Compound  Symmetry  System  Method  Remark  Result
Al(acac) adsorbed on Al-terminated RuAl(100)  -  acac: acetylacetonate  optB88-vdW//rev-vdW-DF2  the same calculation in rev-vdW-DF2 missed its lab check  formation energy referenced to solid Al and gas-phase CH4, H2O and H2 2.17 eV
short-circuited CoSi2(001)/Hf0.5Zr0.5O2(001)/CoSi2(001) capacitor with a ferroelectric Pca2_1 film and Si-terminated electrodes  -  16 cation planes thick, ordered alloy, fluorite-type CoSi2 strained to fit the film, abrupt single-domain model, polarization counted from cubic fluorite, planes counted from the interface that the polarization points away from  r2SCAN+rVV10  not checked against measurements; the electrode is strained by up to 5.1%  layer-resolved out-of-plane cation–anion polar shift (cation layer 2) 0.29 Å; layer-resolved out-of-plane cation–anion polar shift (cation layer 3) 0.29 Å; layer-resolved out-of-plane cation–anion polar shift (cation layer 4) 0.29 Å; layer-resolved out-of-plane cation–anion polar shift (cation layer 5) 0.29 Å; layer-resolved out-of-plane cation–anion polar shift (cation layer 6) 0.29 Å; layer-resolved out-of-plane cation–anion polar shift (cation layer 7) 0.29 Å
gaseous Hf(EtCp)(NMe2)2⁻  -  singlet, anion of: bis(dimethylamido)(ethylcyclopentadienyl)hafnium  r2SCAN-D4//ωB97X-D3(BJ)  more diffuse functions might bind the anion more  E(triplet) − E(singlet) 0.28 eV
C–Cl bond in gas-phase CCl  -  -  r2SCAN-D4//ωB97X-D3(BJ)  not checked against measurements  energy required to break the bond at T = 0 K 4.30 eV
Al7GaN8  Cm, no. 8  iron incorporated on the gallium sublattice (Fe_Ga), alloy with an ordered atomic arrangement  DFT-r2SCAN  -  closest iron–nitrogen distance, charge state -1 2.02 Å; distance of the Fe atom from the lattice site, charge -1 0.00 Å
layered hexagonal (held flat) AlN with Mg on 33.3% of the cation sites and Ta on 16.7% of the cation sites  -  stress-free, one quasi-random Al24Mg16Ta8N48 cell  r2SCAN+rVV10  -  CN_eff(Al) 4.5; average bond distance of Al to its bonded neighbors 1.967 Å; CN_eff(Ta) 4.7; average bond distance of Ta to its bonded neighbors 2.010 Å; CN_eff(Mg) 4.8; average bond distance of Mg to its bonded neighbors 2.095 Å
a single Cr adatom on bare TiN(111), ending in Ti  -  -  RPBE  the same calculation in r2SCAN+rVV10 missed its lab check on metal adatoms; the program warned about an electronic state; the slab's magnetism may be an artefact  adatom adsorption energy E_ads (gas-phase atom as zero, negative if bound) -2.762 eV
the aqueous cleavage of the Si-O bond of Si(OH)3-OHf(OH)3 (a cluster model of a silicate of Hf) by HF2⁻  -  3 further explicit waters, etchant at 1 mol/L, associative path  PBE0-D3(BJ)/SMD//B3LYP-D4  this method missed its lab check; includes the metal's uptake of water; the metal may hold too few waters; forms with a further bridge, which can be much lower, were left out  Gibbs free energy of the reactant complex relative to the separated reactants at 25 °C -43.7 kJ mol⁻¹; first transition-state free energy with respect to infinitely separated reactants (silicon–fluorine bond formation and hydrogen transfer, 25 °C) 18.5 kJ mol⁻¹; Gibbs energy of the addition intermediate at 25 °C measured from the isolated reactants -17.0 kJ mol⁻¹; Gibbs free energy of TS2 (Si–O bond cleavage) relative to the separated reactants at 25 °C -9.4 kJ mol⁻¹; G(product complex) − G(separated reactants) at 25 °C -55.6 kJ mol⁻¹